Computed values

## Mo3Sr2O8 [P6_3mc]
r2SCAN+U results
formation energy from the elements: -2.30 eV per atom

## Cr4FeMgO8 [F-43m]
r²SCAN results
volumetric mass density: 4.76 g cm⁻³
energy above the convex hull of competing phases: 5 meV/atom
cohesive energy (E_coh): 5.46 eV per atom

## MgCr2Se4 [Fd-3m], element: Cr
r2SCAN+U+V results
average linear-response Hubbard U (r2SCAN): 5.84 eV
average metal–ligand intersite Hubbard V from linear response (r2SCAN): 0.38 eV

## (0001) Cs2HfB2O6 surface [R-3m]
r²SCAN results
valence band maximum below the vacuum level: 3.05 eV

## BeZnO2 [Pna2_1], temperature: 300
r²SCAN results
c-axis κ_lat at 300 K from first-principles Boltzmann transport (r²SCAN): 24.21 W/mK

## 1T-TiTe2 [P-3m1]
r2SCAN+rVV10 results
formation energy from the elements: -0.83 eV per atom
experiment: formation enthalpy = -50.9 kcal/mol

## Zn3Te2Se [Imm2], temperature: 900, bands: hse06, carriers: holes, doping: 19
perturbation theory (r2SCAN) results
ion-clamped dielectric constant passed to AMSET: 7.4

## Ni3Ca2Si5 [Ibam]
r²SCAN results
bulk resistivity at room temperature: 31.9 micro-ohm cm